First-principles data

We ran r2SCAN+rVV10 on the reaction Br* + H* → HBr(g) (recombinative desorption) at neighbouring atoms of two dimers in one row (Si-Br and Si-H) on 2×1-reconstructed Si(001), otherwise H-terminated (2.36 nm² supercell) and found that its change in activation barrier due to zero-point energy is -0.15 eV and its zero-point energy correction to the reaction energy to the separated products is -0.08 eV. We ran r2SCAN+rVV10 on the etch step (*O)2Si(OH)2 + HF(g) → (*O)SiF(OH)2 + *OH (HF breaking the Si-O back bond, with a neighbouring group of the surface as the proton's relay) on hydroxylated α-quartz SiO2(0001) surface with a geminal silanol density of 9.7 OH/nm² (1.44 nm² supercell) and found that its ZPE(TS) − ZPE(adsorbed state) is -0.08 eV, its change in zero-point energy from the separated reactants to the transition state is 0.00 eV, its ΔZPE_ads (before reaction) is 0.08 eV and its zero-point correction to ΔE_r, infinitely separated reactants to product is 0.07 eV.